Calculated properties

With r2SCAN+DMFT at 600 K with a fixed double counting, paramagnetic, we obtain for Ta6Fe16Ge7 (Fm-3m) a gap in the paramagnetic DMFT spectral function of 0.0 eV, an instantaneous local moment from dynamical mean-field theory of 1.878 μB and a long-time local moment from DMFT of 0.64 μB.
With PBEsol+DMFT at 600 K with a fixed double counting, paramagnetic, we obtain for NiCrTiS4 (Imma) a gap in the paramagnetic DMFT spectral function of 0.0 eV, a largest single-axis instantaneous local moment from dynamical mean-field theory of 3.27 μB and a largest long-lived local moment of the paramagnet along a single axis from dynamical mean-field theory of 3.01 μB.